Simulation summary

With RPA, on RPBE's structures, we obtain for a (100)-oriented surface of Sc3SnB [Pm-3m] a CO adsorption energy (RPA) of -1.59 eV.

Calculations on a (0001)-oriented surface of LaVGe3 [P63/mmc] with RPA, on RPBE's structures yield a CO adsorption energy (RPA) of -1.48 eV.

With the study of adsorption in the RPA (on RPBE's orbitals and r2SCAN's structures), we obtain for a (10-14)-oriented surface of TiNbC2 [R-3m] (sites: 2) a CO adsorption energy (RPA) of -0.52 eV.

Calculations on a (001)-oriented surface of powellite (calcium molybdate) (sites: 1) with RPA, on RPBE's structures (remark: relaxed again to a volume 8% larger than its try's) yield a CO adsorption energy (RPA) of -0.32 eV.